{"compound": "Sn(NMe2)4 adsorbed on fluorinated anatase TiO2(101), with 5.2 terminal F and 5.2 bridging F per nm²", "system": "coverage 0.86 per nm², intact", "method": "r2SCAN+rVV10", "remark": "the gap nearly closes, so it's sensitive to the cell and method; at best metastable, as a reacted form is lower in r2SCAN+rVV10", "smallest interatomic distance between non-bonded adsorbate Sn and surface F atoms [Å]": 2.98, "largest Sn-N bond length change upon adsorption [Å]": 0.082, "largest C-N bond length change upon adsorption [Å]": -0.014}